Calculated properties

* NaB2AsO6 (space group R-3), ion: Na, by: vacancy, directions: 1: a learned potential (on structures that it relaxed and DFT didn't) activation energy for sodium migration by the vacancy mechanism along the most favourable path, from a machine-learned interatomic potential 2.20 eV